Relaxed structures from a DFT study of Si on Hf's site next to Ta on Hf's site in HfO2 (Pca21)

They can include metastable forms, forms that only their symmetry keeps from distorting, and reference structures, such as a clean host or a free molecule. Many lattices were held, and may come from another functional. Learned potentials proposed many of the starting structures, and made any amorphous part.

A supercell with the defect (30 Hf, 64 O, 1 Si and 1 Ta atoms, charge +1), relaxed in r2SCAN:
96
Lattice="10.4922 0 0 0 5.0301 10.1176 5.2461 -10.0602 0" pbc="T T T"
Hf 10.645 -8.891 0.019
Hf 8.027 -6.211 0.013
Hf 5.41 -3.839 0.015
Hf 2.793 -1.183 0.01
Hf 8.008 -1.179 0.013
O 6.652 -5.199 1.269
O 11.897 -5.207 1.254
O 4.015 -4.835 1.253
O 9.278 -4.828 1.261
O 1.378 -0.202 1.261
O 4.022 0.219 1.283
O 9.241 0.219 1.274
O 6.635 -0.211 1.371
O 5.924 -7.863 1.778
O 11.208 -7.834 1.755
O 8.566 -7.18 1.837
O 13.819 -7.18 1.797
O 5.94 -2.833 1.81
O 11.202 -2.844 1.812
O 3.368 -2.185 1.778
O 8.562 -2.195 1.765
Hf 5.079 -6.175 2.518
Hf 10.33 -6.174 2.496
Hf 7.684 -3.856 2.534
Hf 12.942 -3.836 2.499
Hf 10.266 -1.172 2.526
Hf 2.383 1.184 2.516
Hf 7.667 1.219 2.512
Hf 5.023 -1.121 2.623
O 3.47 -0.101 3.681
O 6.462 -5.201 3.806
O 11.711 -5.155 3.803
O 9.076 -4.914 3.812
O 3.857 -4.763 3.797
O 11.504 -0.128 3.804
O 8.874 0.137 3.818
O 6.028 0.297 3.945
O 7.157 -7.898 4.346
O 12.429 -7.734 4.305
O 9.863 -7.367 4.32
O 15.019 -7.18 4.3
O 7.1 -2.757 4.266
O 9.769 -2.225 4.32
O 12.435 -2.758 4.368
O 4.531 -2.129 4.437
Si 5.767 1.669 4.91
Hf 8.047 -6.248 5.081
Hf 13.353 -6.089 5.083
Hf 10.655 -3.858 5.09
Hf 5.438 -3.842 5.081
Ta 2.785 -1.165 5.107
Hf 10.607 1.21 5.074
Hf 8.06 -1.229 5.169
O 6.687 -5.241 6.314
O 9.325 -4.889 6.329
O 14.564 -4.845 6.348
O 11.921 -0.254 6.28
O 3.965 0.136 6.251
O 9.33 0.147 6.345
O 11.936 -5.232 6.358
O 6.748 -0.293 6.406
O 5.945 2.102 6.533
O 3.334 -2.195 6.81
O 8.602 2.818 6.817
O 5.981 -2.873 6.874
O 11.219 -2.884 6.884
O 8.647 -2.253 6.872
O 0.732 2.139 6.866
O 3.354 2.855 6.879
Hf 5.097 -1.118 7.513
Hf 2.501 1.139 7.543
Hf 10.345 -6.244 7.587
Hf 15.576 -6.243 7.61
Hf 7.698 -3.896 7.617
Hf 12.957 -3.854 7.63
Hf 10.351 -1.206 7.623
Hf 7.721 1.121 7.573
O 9.1 -4.87 8.848
O 11.735 -0.195 8.831
O 3.865 0.195 8.825
O 6.454 -5.232 8.85
O 11.697 -5.219 8.891
O 14.322 -4.872 8.864
O 6.452 -0.177 8.871
O 9.083 0.175 8.851
O 4.527 -2.182 9.341
O 7.101 2.224 9.261
O 4.534 2.841 9.348
O 7.175 -2.882 9.412
O 12.41 -2.863 9.4
O 9.784 -2.174 9.413
O 1.922 2.166 9.391
O 9.758 2.844 9.394
Hf 5.394 -3.854 10.103
Hf 13.306 -1.172 10.095
Hf 10.678 1.177 10.106

A supercell with the defect (30 Hf, 64 O, 1 Si and 1 Ta atoms, charge +1), relaxed in HSE06:
96
Lattice="10.4922 0 0 0 5.0301 10.1176 5.2461 -10.0602 0" pbc="T T T"
Hf 10.636 -8.889 0.03
Hf 8.028 -6.22 0.027
Hf 5.408 -3.83 0.025
Hf 2.787 -1.189 0.013
Hf 7.998 -1.185 0.016
O 1.381 -0.192 1.241
O 6.66 -5.18 1.269
O 11.906 -5.195 1.251
O 4.021 -4.838 1.259
O 9.289 -4.836 1.256
O 4.015 0.219 1.295
O 9.237 0.216 1.269
O 6.626 -0.201 1.369
O 5.942 -7.832 1.74
O 11.208 -7.819 1.742
O 8.555 -2.207 1.745
O 8.568 -7.184 1.836
O 13.826 -7.188 1.785
O 5.94 -2.815 1.806
O 11.207 -2.831 1.798
O 3.371 -2.191 1.768
Hf 5.078 -6.175 2.513
Hf 10.324 -6.169 2.496
Hf 7.679 -3.851 2.539
Hf 12.936 -3.829 2.502
Hf 10.244 -1.171 2.524
Hf 2.354 1.18 2.532
Hf 7.656 1.22 2.507
Hf 5.001 -1.113 2.626
O 3.398 -0.154 3.694
O 11.381 0.008 3.709
O 6.452 -5.198 3.801
O 11.703 -5.131 3.803
O 9.068 -4.911 3.809
O 3.846 -4.763 3.803
O 8.78 0.092 3.808
O 5.967 0.333 3.936
O 7.159 -7.877 4.349
O 12.422 -7.714 4.279
O 9.862 -7.341 4.318
O 15.009 -7.185 4.278
O 7.109 -2.772 4.27
O 9.778 -2.227 4.311
O 12.432 -2.729 4.363
O 4.557 -2.14 4.438
Si 5.768 1.698 4.892
Hf 8.055 -6.245 5.085
Hf 13.358 -6.09 5.086
Hf 5.451 -3.857 5.09
Hf 10.658 -3.851 5.097
Hf 10.6 1.237 5.088
Hf 8.065 -1.257 5.186
Ta 2.849 -1.217 5.17
O 11.95 -0.254 6.236
O 6.705 -5.237 6.313
O 9.346 -4.901 6.332
O 14.583 -4.871 6.349
O 3.988 0.101 6.288
O 9.349 0.127 6.339
O 11.951 -5.232 6.362
O 6.77 -0.301 6.42
O 5.955 2.105 6.512
O 3.378 -2.24 6.822
O 8.624 2.791 6.789
O 6.004 -2.871 6.862
O 11.246 -2.873 6.873
O 8.676 -2.28 6.869
O 0.752 2.142 6.869
O 3.368 2.841 6.871
Hf 5.127 -1.129 7.544
Hf 2.513 1.132 7.542
Hf 10.345 -6.256 7.592
Hf 15.579 -6.256 7.62
Hf 7.703 -3.899 7.624
Hf 12.952 -3.873 7.648
Hf 10.356 -1.215 7.626
Hf 7.729 1.114 7.575
O 6.445 -5.225 8.843
O 11.733 -0.191 8.817
O 3.859 0.185 8.838
O 9.076 0.16 8.848
O 11.684 -5.209 8.893
O 9.09 -4.885 8.853
O 14.312 -4.892 8.865
O 6.45 -0.163 8.882
O 7.088 2.238 9.236
O 4.524 -2.19 9.342
O 4.527 2.833 9.342
O 7.168 -2.871 9.39
O 12.403 -2.859 9.391
O 9.778 -2.182 9.405
O 1.917 2.17 9.38
O 9.746 2.829 9.382
Hf 5.397 -3.855 10.107
Hf 13.308 -1.179 10.103
Hf 10.683 1.179 10.107

A supercell with the defect (30 Hf, 64 O, 1 Si and 1 Ta atoms, charge +1), relaxed in PBEsol:
96
Lattice="10.4922 0 0 0 5.0301 10.1176 5.2461 -10.0602 0" pbc="T T T"
Hf 10.652 -8.893 0.018
Hf 8.035 -6.209 0.01
Hf 5.419 -3.841 0.008
Hf 2.797 -1.18 0.008
Hf 8.019 -1.172 0.013
O 6.651 -5.207 1.268
O 11.896 -5.214 1.261
O 4.016 -4.836 1.25
O 9.28 -4.831 1.272
O 1.377 -0.205 1.271
O 4.023 0.217 1.282
O 9.242 0.219 1.282
O 6.639 -0.213 1.369
O 5.92 -7.871 1.787
O 11.209 -7.842 1.761
O 8.57 -7.182 1.835
O 13.812 -7.179 1.804
O 5.944 -2.846 1.811
O 11.203 -2.849 1.816
O 3.365 -2.187 1.775
O 8.567 -2.193 1.772
Hf 5.075 -6.177 2.518
Hf 10.333 -6.185 2.506
Hf 7.687 -3.862 2.531
Hf 12.945 -3.843 2.495
Hf 10.27 -1.172 2.527
Hf 2.39 1.185 2.509
Hf 7.66 1.215 2.529
Hf 5.028 -1.128 2.612
O 3.489 -0.091 3.674
O 6.466 -5.206 3.808
O 11.719 -5.171 3.81
O 9.083 -4.921 3.82
O 3.859 -4.769 3.799
O 11.536 -0.164 3.832
O 8.905 0.14 3.827
O 6.043 0.264 3.922
O 9.861 -7.384 4.343
O 15.016 -7.182 4.305
O 7.105 -2.762 4.267
O 9.769 -2.226 4.324
O 1.909 2.157 4.341
O 12.422 -7.775 4.351
O 12.438 -2.769 4.365
O 4.521 -2.131 4.431
Si 5.74 1.605 4.968
Hf 8.049 -6.253 5.082
Hf 13.344 -6.1 5.083
Hf 10.658 -3.864 5.086
Hf 5.439 -3.842 5.074
Ta 2.774 -1.158 5.084
Hf 10.615 1.205 5.072
Hf 8.063 -1.226 5.165
O 4 0.175 6.212
O 6.681 -5.236 6.318
O 9.317 -4.872 6.336
O 14.558 -4.833 6.35
O 11.935 -0.243 6.294
O 11.934 -5.222 6.361
O 6.734 -0.241 6.372
O 9.333 0.155 6.355
O 5.941 2.124 6.59
O 3.33 -2.161 6.809
O 8.601 2.835 6.831
O 5.985 -2.856 6.864
O 11.219 -2.877 6.878
O 8.636 -2.23 6.882
O 0.731 2.144 6.862
O 3.349 2.87 6.886
Hf 5.096 -1.104 7.497
Hf 2.503 1.149 7.542
Hf 10.345 -6.229 7.59
Hf 15.577 -6.233 7.607
Hf 7.697 -3.89 7.615
Hf 12.961 -3.842 7.621
Hf 10.356 -1.2 7.626
Hf 7.729 1.133 7.578
O 11.741 -0.191 8.84
O 3.871 0.199 8.815
O 6.458 -5.227 8.856
O 11.707 -5.217 8.892
O 9.102 -4.86 8.854
O 14.328 -4.862 8.867
O 6.463 -0.181 8.86
O 9.092 0.183 8.862
O 4.529 -2.175 9.336
O 7.115 2.215 9.284
O 7.175 -2.882 9.417
O 12.411 -2.86 9.396
O 9.788 -2.171 9.413
O 1.926 2.165 9.388
O 4.54 2.848 9.355
O 9.766 2.852 9.396
Hf 5.393 -3.85 10.103
Hf 13.31 -1.17 10.091
Hf 10.681 1.177 10.11

A supercell with the defect (30 Hf, 64 O, 1 Si and 1 Ta atoms, charge +1), relaxed in RPBE:
96
Lattice="10.4922 0 0 0 5.0301 10.1176 5.2461 -10.0602 0" pbc="T T T"
Hf 10.669 -8.894 0.012
Hf 8.052 -6.202 0.006
Hf 10.672 -3.852 0.012
Hf 2.81 -1.161 0.008
Hf 8.047 -1.146 0.02
O 6.641 -5.233 1.249
O 4.013 -4.83 1.22
O 11.887 -5.239 1.261
O 9.281 -4.839 1.292
O 1.372 -0.219 1.271
O 4.023 0.224 1.268
O 9.237 0.232 1.286
O 6.642 -0.223 1.358
O 5.901 -7.896 1.822
O 11.192 -7.872 1.785
O 5.936 -2.884 1.835
O 3.347 -2.189 1.78
O 8.563 -2.187 1.798
O 8.561 -7.176 1.863
O 13.772 -7.168 1.852
O 11.192 -2.875 1.852
Hf 5.062 -6.185 2.516
Hf 7.696 -3.882 2.525
Hf 12.958 -3.864 2.482
Hf 10.276 -1.172 2.523
Hf 2.4 1.183 2.505
Hf 10.339 -6.229 2.552
Hf 5.05 -1.144 2.587
Hf 7.62 1.21 2.604
O 3.522 -0.079 3.653
O 6.482 -5.24 3.795
O 11.732 -5.206 3.815
O 9.103 -4.933 3.831
O 3.858 -4.793 3.786
O 11.576 -0.215 3.849
O 8.957 0.149 3.829
O 6.086 0.149 3.903
O 15.008 -7.193 4.332
O 7.128 -2.791 4.284
O 9.77 -2.214 4.348
O 9.872 -7.461 4.439
O 12.453 -2.782 4.371
O 4.52 -2.146 4.43
O 1.913 2.139 4.352
O 7.122 2.162 4.509
Ta 2.781 -1.167 5.031
Hf 8.077 -6.28 5.081
Hf 13.299 -6.164 5.076
Hf 5.442 -3.867 5.05
Hf 10.658 -3.868 5.075
Hf 8.052 -1.208 5.134
Hf 10.636 1.194 5.068
Si 5.613 1.351 5.196
O 4.225 0.32 6.054
O 6.67 -5.232 6.309
O 9.301 -4.822 6.338
O 14.534 -4.79 6.332
O 12.022 -0.192 6.291
O 6.703 -0.098 6.28
O 11.924 -5.202 6.354
O 9.343 0.18 6.359
O 3.335 -2.047 6.827
O 5.927 2.151 6.765
O 5.989 -2.829 6.855
O 11.222 -2.849 6.871
O 8.591 -2.156 6.914
O 0.712 2.155 6.883
O 3.326 2.928 6.935
O 8.588 2.897 6.89
Hf 5.135 -1.08 7.477
Hf 10.364 -6.193 7.599
Hf 15.589 -6.192 7.599
Hf 7.709 -3.874 7.606
Hf 12.982 -3.809 7.595
Hf 10.368 -1.177 7.629
Hf 2.5 1.213 7.576
Hf 7.752 1.188 7.593
O 6.508 -0.198 8.823
O 11.757 -0.183 8.84
O 3.898 0.22 8.758
O 6.485 -5.22 8.851
O 11.75 -5.211 8.878
O 9.125 -4.82 8.856
O 14.355 -4.816 8.855
O 9.121 0.218 8.875
O 7.194 -2.888 9.445
O 12.431 -2.856 9.396
O 9.816 -2.151 9.422
O 4.558 -2.141 9.356
O 1.945 2.157 9.412
O 7.168 2.19 9.366
O 4.573 2.883 9.396
O 9.809 2.892 9.427
Hf 5.395 -3.841 10.11
Hf 13.314 -1.163 10.084
Hf 5.44 1.19 10.108
